When LuAl$_{2}$ [Fd$\bar{3}$m] (on the lattice of YAl2) is calculated with PBEsol, the dimensionless electron–phonon coupling λ$_{el}$-ph is 0.406 and the mean free path of electrons at room temperature is 6.183 nm.
We ran PBEsol on B2 TaMo and found that its dimensionless electron–phonon coupling λ$_{el}$-ph is 0.256 and its mean free path of electrons at room temperature is 16.96 nm.
We ran PBEsol on Ru3Mo [Pm-3m] and found that its dimensionless electron–phonon coupling λ$_{el}$-ph is 0.748 and its mean free path of electrons at room temperature is 6.874 nm.
We ran r2SCAN on 3C-Ag and found that its dimensionless electron–phonon coupling λ$_{el}$-ph is 0.140 and its mean free path of electrons at room temperature is 49.38 nm. Experiment gives Ag (Fm-3m) an electron–phonon coupling constant of 0.1 (point-contact (transport-like) lambda, free-electron model, point-contact spectroscopy).